Calculated properties

Within DFT (PBEsol), a (112̄0) slab of CHfW (about 8 Å thick) is found to have a work function of 3.56 eV.